First-principles data

| Formula | Symmetry | Functional | Volume [Å³ per atom] |
|---|---|---|---|
| Zn4SiS6 | Cc, #9 | SevenNet-l3i5 (machine-learned potential) | 20.3 |